First-principles data

When a Ca_Ga-Mg_Ga pair in wurtzite GaN (charge -1, spin 1/2, about Cs symmetry, nucleus: Mg with 4 N at 2.01 to 2.09 Å, part of the defect, 2.09 Å from the atom with the most spin) is calculated with PBEsol on HSE06 geometries (remark: the isotropic part lacks core polarization), the isotropic ²⁵Mg hyperfine coupling a is 2.93 MHz and the axial ²⁵Mg hyperfine coupling b (A∥ = a + 2b) is -0.21 MHz.

When gaseous SnH2(SiH3) (name: dihydrido(silyl)tin) is calculated with binary-encounter-Bethe (BEB) theory on G0W0 levels//ωB97X-D3(BJ) (remark: not checked against measurements), the electron-impact ionization rate coefficient (Maxwellian electrons, kT = 2 eV) is 6.2e-16 m³/s, the electron-impact ionization rate coefficient (Maxwellian electrons, kT = 3 eV) is 4e-15 m³/s, the electron-impact ionization rate coefficient (Maxwellian electrons, kT = 5 eV) is 2.2e-14 m³/s and the electron-impact ionization rate coefficient (Maxwellian electrons, kT = 10 eV) is 9.3e-14 m³/s.

We ran HSE06-D3//r2SCAN+rVV10 on O₃ on β-Si₃N₄(0001) with 6.0 Cl and 6.0 NH per nm² (coverage 0.67 per nm², reacted: O3Cl (with Cl from the surface, on Si)) (remark: not checked against measurements; other products may be lower) and found that its reactive adsorption energy from the gas (negative if exothermic) is -0.39 eV.

When a S_N-Hᵢ pair in zinc blende BN (charge +1, spin 1/2, about Cs symmetry, nucleus: S with 4 B at 1.72 to 1.80 Å, part of the defect, 1.72 Å from the atom with the most spin) is calculated with PBEsol on HSE06 geometries (remark: this charge is never the stable one; the isotropic part lacks core polarization), the isotropic ³³S hyperfine coupling a is -8.14 MHz and the axial ³³S hyperfine coupling b (A∥ = a + 2b) is -0.95 MHz.